Simulation summary

formula  space group  system  functional  remark  result
alpha-quartz germanium(IV) oxide  -  Ti interstitial migration, path: the lowest for long-range travel, charge +2  DFT (r2SCAN)  not checked against measurements  migration barrier 2.30 eV; migration volume (positive if pressure raises the barrier) -13.6 Å³; slope of the migration barrier with tensile biaxial strain in the (001) plane 75 meV/%; slope of the migration barrier with tensile strain under uniaxial stress along [100] (minimum over orientations) 7 meV/%; slope of the migration barrier with tensile strain under uniaxial stress along [100] (maximum over orientations) 39 meV/%
V_Ga near the HfO<sub>2</sub>/GaAs(110) interface  -  7.1 Å toward the GaAs interior from interface 2, at the lower (110) face of GaAs against HfO<sub>2</sub>, 4 As neighbour shell  hybrid DFT (HSE06)  one site in one model; the defect moves or rebonds away from this site  net spin moment (charge state +2) 1 μB; shortest distance across the vacancy, As-As (charge state +2) 2.48 Å; largest Hirshfeld spin of one atom, on Ga (charge state +2) 0.35 μB
β-gallium sesquioxide  -  Ca<sub>Ga</sub>-F<sub>O</sub> pair, charge +1, spin 1/2, on the O site with 3 Ga at a mean 1.91 Å and the Ga site with 6 O at a mean 2.00 Å, about C1 symmetry, nucleus: O with 2 Ga at 1.90 to 2.07 Å and 1 Ca at 2.31 Å, with the most spin  hybrid DFT (HSE06)  -  isotropic ¹⁷O hyperfine coupling a -55.8 MHz; axial ¹⁷O hyperfine coupling b (A∥ = a + 2b) -126 MHz; quadrupole coupling eQVzz/h of ¹⁷O -14.1 MHz; field-gradient asymmetry η 0.55; net spin on the atom (in its Voronoi cell) 0.848 electrons; net s spin on the atom (in its PAW sphere) 0.013 electrons
MoC  P-6m2  Rh migration by the vacancy mechanism, on Mo's site, paired with a vacancy of Mo  DFT (r2SCAN)  -  Bader charge of Rh (in the lowest state) 0.36 e; magnetic moment of Rh (in the lowest state) 0 μB; relaxation volume (in the lowest state) -2.9 Å³; shortest Rh-C distance (in the lowest state) 2.21 Å
β-trisilicon tetranitride  P6<sub>3</sub>/m  Hf<sub>Si</sub>-P<sub>Si</sub> pair, charge 0, spin 1/2, about C1 symmetry, nucleus: Si with 4 N at 1.72 to 1.78 Å, 2.88 Å from the atom with the most spin  PBEsol on HSE06 geometries  this charge is never the stable one; the isotropic part lacks core polarization  isotropic ²⁹Si hyperfine coupling a -17.1 MHz; axial ²⁹Si hyperfine coupling b (A∥ = a + 2b) -10.4 MHz
hafnium disilicide (HfSi<sub>2</sub>)  Cmcm  C49 (axes c < a < b), relaxed uniaxial tension in the [100] direction  DFT (r2SCAN)  past the first instability in r2SCAN  true tensile stress (at 12.5% tensile strain) 19.6 GPa; true tensile stress (at 15% tensile strain) 21.8 GPa; true tensile stress (at 17.5% tensile strain) 23.3 GPa; true tensile stress (at 20% tensile strain) 24.3 GPa; true tensile stress (at 22.5% tensile strain) 24.5 GPa; true tensile stress (at 23.8% tensile strain) 24.1 GPa
amorphous In-Ga-Zn oxide (In:Ga:Zn = 2:3:1)  -  In atom (bonded to 6 O; 3.99 Å from the defect) at an O vacancy with one H 2.1 Å away (charge -1; as H on metal; the missing O was bonded to 1 In and 2 Ga; the metals nearest to the vacant site are Ga at 1.6 Å, Ga at 1.6 Å, In at 2.3 Å, Ga at 3.5 Å and Ga at 3.8 Å)  DFT (r2SCAN)  not checked against measurements; a learned potential made the glass; metals trap two of the electrons, and in HSE06 such forms are almost never as stable as charge +1; without the cell's charged background, about 0.2 eV higher per unit of positive charge; with the core hole its sign may differ  initial-state In 1s binding-energy shift (relative to its element's mean in the defect-free film) 0.14 eV; initial-state In 1s binding-energy shift (relative to the same atom without the defect) 0.06 eV
transition state for the insertion reaction SiH<sub>3</sub>N(CH<sub>3</sub>)<sub>2</sub> + GeH<sub>2</sub> → CH<sub>3</sub>N(CH<sub>3</sub>)SiH<sub>2</sub>GeH<sub>3</sub> in the gas phase  -  S = 0 pathway  ωB97X-D3(BJ)  -  Si-H distance (breaking bond) 1.70 Å; Si-H Mayer bond order (breaking bond) 0.44; Si-Ge distance (forming bond) 2.68 Å; Si-Ge Mayer bond order (forming bond) 0.50; Ge-H distance (forming bond) 1.69 Å; Ge-H Mayer bond order (forming bond) 0.50
TiSi  Pnma  dissolved Rh, rich limits set by the pure elements or spontaneous vacancies, ignoring other compounds  RPBE on r2SCAN geometries  not checked against measurements  equilibrium activation energy of diffusion as an interstitial, from its most stable site (Ti-rich) 4.45 eV; equilibrium activation energy of diffusion as an interstitial, from its most stable site (Si-rich) 4.05 eV
CH<sub>3</sub>C(O)CHCCH<sub>2</sub>* → CH<sub>2</sub>CCHC(CH<sub>2</sub>)O* + H* on Al/Ru-terminated RuAl(110)  -  -  rev-vdW-DF2  -  C-H distance in the transition state (breaking bond) 1.49 Å; magnitude of the transition state's imaginary frequency (rigid slab) 841 cm-1; net Bader charge on the adsorbate in the transition state -1.55 e; zero-point correction to the forward barrier -0.14 eV
In-Ga-O in the amorphous phase (In:Ga at. ratio 1:2)  -  O atom (bonded to 3 Ga; 2.84 Å from the defect) at an O vacancy holding one H (charge +1; as H on metal; the missing O was bonded to 3 Ga; nearest metals Ga at 1.9 Å, Ga at 1.9 Å, Ga at 2.6 Å, In at 3.2 Å and Ga at 3.3 Å)  LAK on r2SCAN geometries  such values missed their lab check; a learned potential made the glass  quadrupole coupling C_Q of ¹⁷O 5.64 MHz
hydroxylated α-cristobalite SiO<sub>2</sub>(101) with 4.9 single silanols per nm²  -  reaction O-V(NEtMe)3* → O-VH(NEtMe)2* + MeN=CHMe (β-hydride elimination; following O-H* + V(NEtMe)4 → O-V(NEtMe)3* + HNEtMe; the grafted V is bonded to one O of the surface), 1.63 nm² simulation cell  RPBE//r2SCAN+rVV10  not checked against measurements  activation barrier 1.92 eV; reverse barrier (from the adsorbed products) 0.83 eV; overall barrier (largest rise from any state to a later one, desorption included) 1.92 eV
monolayer SiSe (SnS type)  -  structure relaxed starting from a polar configuration  HSE06 on r2SCAN+rVV10 geometries  not checked against measurements; another form is lower than the polar one  valence band maximum relative to the vacuum above (at Γ) -5.533 eV; conduction band minimum relative to the vacuum above (at 0.78 of the way from Γ to Y) -3.614 eV
H<sub>3</sub>PO<sub>4</sub>-assisted hydrolysis of the Ge–Ge bond in the germanium cluster model Ge(OH)<sub>3</sub>-GeH<sub>3</sub> in aqueous solution  -  associative pathway, 3 additional explicit waters, etchant concentration 1 mol/L  PBE0-D3(BJ)/SMD//B3LYP-D4  this method missed its lab check  Gibbs energy of the fourth intermediate relative to the separated reactants (with the bond broken and a new group on the center, 25 °C) 150.3 kJ/mol; Gibbs energy of the product complex relative to the separated reactants (25 °C) 32.6 kJ/mol
hydroxyl-terminated α-Al<sub>2</sub>O<sub>3</sub>(0001) at a bridging OH coverage of 15.3 nm⁻²  -  C atom (bonded to 3 H and O; one of 4 alike) of intact adsorbed Ti(OMe)4, at a coverage of 0.73/nm²  PBEsol ΔSCF on r2SCAN+rVV10 geometries  its lab check passed, but had no case like this  core-level C 1s binding energy (from the vacuum level of the adsorbate-free surface, calibrated to one measured line) 290.97 eV
slab model of the monoclinic ZrO<sub>2</sub> (001) surface (P21/c, free-standing, 6 cation layers)  -  p(2×1), clean surfaces, 1 substitutional La at Zr sites with 1 F at O sites per 54 Å² cell, dopants in the middle of the film  r2SCAN+rVV10  not checked against measurements  mean change on doping in the bond vectors of cation layer 1 (counted from the surface, mean of both faces) 0.08 Å; mean change on doping in the bond vectors of cation layer 2 (counted from the surface, mean of both faces) 0.15 Å; mean change on doping in the bond vectors of cation layer 3 (counted from the surface, mean of both faces) 0.19 Å
the reaction Mo((CH3)3CN)2(N(CH3)2)2* → Mo((CH3)3CN)(N(CH3)2)2* + (CH3)3CN* on Mo(110) precovered with 11.4 Si per nm²  -  1.75 nm² cell  r2SCAN+rVV10//rev-vdW-DF2  the same calculation in rev-vdW-DF2 missed its lab check on clean surfaces' barriers; the surface itself rearranges  activation barrier from the adsorbed reactant 0.92 eV; energy of the transition state relative to the gas-phase reactant -2.34 eV; energy of the transition state less that on the clean surface, both relative to the gas 2.47 eV
the second intermediate in the aqueous cleavage of the Zr-O bond of Zr(OSiH3)2(OH)-OSiH3 (a cluster model of a silicate of Zr) by HF with H3O⁺  -  3 further explicit waters, etchant at 1 mol/L, its parts already together, a path on which the metal first binds the new group; at this point: with the bond whole and a new group other than water on the metal  B3LYP-D4/C-PCM  -  Zr-O distance (bond to the leaving group) 1.980 Å; Zr-F distance (new bond) 1.979 Å; angle between the new bond and the bond to the leaving group 98 degrees
platinum (Pt)  Fm-3m  La on Pt's site at the top of the slip by 1/6[11-2] on (111)  PBEsol on r2SCAN geometries  not checked against measurements  segregation energy (on the site nearest the fault plane, negative if bound) -0.465 eV
monoclinic zirconium(IV) oxide  P2<sub>1</sub>/c  point defect Li<sub>Zr</sub>, charge -2, spin 1/2, about C1 symmetry, nucleus: Zr with 7 O at 2.03 to 2.25 Å, 2.17 Å from the atom with the most spin  hybrid DFT (HSE06)  this charge is never the stable one  net spin on the atom (in its Voronoi cell) -0.013 electrons; net s spin on the atom (in its PAW sphere) -0.003 electrons; net p spin on the atom (in its PAW sphere) -0.001 electrons; net d spin on the atom (in its PAW sphere) -0.011 electrons
vacancy-compensated Nd-doped HfO<sub>2</sub> in the antipolar Pbca structure, 6.25% Nd on cation sites, 1.56% V_O on O sites  -  epitaxially strained to the (111) plane of the polar phase at +2% biaxial strain, in its own lowest-energy orientation, single Hf<sub>30</sub>Nd<sub>2</sub>O<sub>63</sub> SQS  r2SCAN+rVV10  not checked against measurements  energy relative to the polar Pca21 film -17.7 meV per formula unit
cubic boron nitride  -  Si<sub>B</sub>-Si<sub>B</sub> pair, charge +1, spin 1/2, about C2v symmetry, nucleus: N with 3 B at 1.57 Å and 1 Si at 1.73 Å, 1.73 Å from the atom with the most spin, mean of 2 alike  hybrid DFT (HSE06)  -  net p spin on the atom (in its PAW sphere) 0.003 electrons
the reaction CH3C(O)CHC(CH2)O* → CH3CCHC(CH2)O* + O* on Al-terminated Ni2Al3(10-11)  -  -  harmonic transition-state theory on r2SCAN+rVV10//rev-vdW-DF2  the same calculation in rev-vdW-DF2 missed its lab check on barriers  log10 of the forward rate constant in s⁻¹ (200 °C) 8.3; log10 of the forward rate constant in s⁻¹ (300 °C) 9.2; log10 of the forward rate constant in s⁻¹ (400 °C) 9.9; log10 of the backward rate constant in s⁻¹ (300 °C, per site at unit coverages) 1.0
non-crystalline In–Ga–Zn oxide with [In]:[Ga]:[Zn] = 1:1:2  -  In atom (bonded to 6 O; 3.63 Å from the defect) at an O vacancy holding one H (charge +1; as H on metal; the missing O was bonded to 1 Ga and 2 Zn; nearest metals Ga at 1.9 Å, Zn at 1.9 Å, Zn at 2.5 Å, Ga at 3.3 Å and Zn at 3.4 Å)  LAK on r2SCAN geometries  such values missed their lab check, which had only other elements; a learned potential made the glass  quadrupole coupling C_Q of ¹¹⁵In -121 MHz